Computed values

Calculations on TaMoAuAl5 [Pmm2, orthorhombic] (under biaxial strain of +1% in the (100) plane) with AM05 yield a density of states within about 0.2 eV of the Fermi level of 0.299 states/eV per atom, an energy relative to the unstrained cell of 2.096 meV/atom and a mean in-plane stress, positive in tension of 2.115 GPa.
Calculations on YRu2Cd3 [P6/mmm, hexagonal] (at a pressure of 10 GPa) with PBEsol yield a density of states within about 0.2 eV of the Fermi level of 0.895 states/eV per atom.
Calculations on ZrSnSe2Te2 [P-3m1, trigonal] (under biaxial strain of +1.5% in the (0001) plane) with r2SCAN+D3(BJ) yield a density of states within about 0.2 eV of the Fermi level of 0.215 states/eV per atom, an energy relative to the unstrained cell of 4.114 meV/atom and a mean in-plane stress, positive in tension of 1.504 GPa.
Calculations on Sr4Ag3Ga [Pmm2, orthorhombic] (lattice fixed to that of Sr4Zn3Ga) with v2-sregTM yield a density of states within about 0.2 eV of the Fermi level of 0.768 states/eV per atom.
Calculations on Ca2MgCu4Ga3 [P-4m2, tetragonal] with r2SCAN+SOC yield a density of states within about 0.2 eV of the Fermi level of 0.432 states/eV per atom.
Calculations on AlSbSe4 [P2/m, monoclinic] with v2-sregTM yield a density of states within about 0.2 eV of the Fermi level of 0.384 states/eV per atom.
Calculations on Sr4Se3 [R-3m, rhombohedral] (lattice fixed to that of Ca4Se3) with r2SCAN+D3(BJ) yield a density of states within about 0.2 eV of the Fermi level of 0.247 states/eV per atom.
Calculations on TaC2 [P6/mmm, hexagonal] (lattice fixed to that of TaB2) with PBEsol yield a density of states within about 0.2 eV of the Fermi level of 0.470 states/eV per atom and a mean Fermi velocity of 8.053 10⁵ m/s.
With LDA, we obtain for ordered Nb0.75Ta0.25Mo [P4/mmm, tetragonal] a density of states within about 0.2 eV of the Fermi level of 0.621 states/eV per atom.
With r2SCAN, we obtain for MoPt3Si2 [P4/mmm] a density of states within about 0.2 eV of the Fermi level of 0.619 states/eV per atom.
Calculations on ordered Mg0.5Zn0.5LaIn [Immm, orthorhombic] with HSE06 yield a density of states within about 0.2 eV of the Fermi level of 0.771 states/eV per atom, a shear modulus (Hill average) of 30.17 GPa, a Young's modulus (Hill average) of 74.85 GPa, a Poisson's ratio (Hill average) of 0.240, a longitudinal speed of sound in a polycrystal of 3.860 km/s and a transverse speed of sound in a polycrystal of 2.257 km/s.
Calculations on NbMoW5 [Cm, monoclinic] (under biaxial strain of -1.5% in the (001) plane) with PBEsol (remark: doubtful: it relaxed to a cell whose proportions differ from the given one's by over 8%) yield a density of states within about 0.2 eV of the Fermi level of 0.408 states/eV per atom, an energy relative to the unstrained cell of 11.08 meV/atom and a mean in-plane stress, positive in tension of -7.393 GPa.
Calculations on TiMnCoGa [F-43m, cubic] (under biaxial strain of -2.4% in the (001) plane) with PBEsol yield a density of states within about 0.2 eV of the Fermi level of 1.041 states/eV per atom, a mean Fermi velocity of 1.369 10⁵ m/s, a spin polarisation near the Fermi level of -86.86 %, a largest spin moment on one atom of 0.890 μB, a magnetocrystalline anisotropy (positive for an easy axis) of -0.011 meV/atom and a magnetocrystalline anisotropy per volume (positive for an easy axis) of -0.147 MJ/m³.
Calculations on Zr5FeZn4 [P4/mmm] with mBEEF yield a density of states within about 0.2 eV of the Fermi level of 0.425 states/eV per atom, a spin polarisation near the Fermi level of 9.48 % and a largest spin moment on one atom of 1.616 μB.
With rSCAN, we obtain for Nb2TiMo [P4/mmm] a density of states within about 0.2 eV of the Fermi level of 1.273 states/eV per atom and a mean Fermi velocity of 3.974 10⁵ m/s.
Calculations on TaAu8 [I4/mmm] with LDA yield a density of states within about 0.2 eV of the Fermi level of 0.400 states/eV per atom.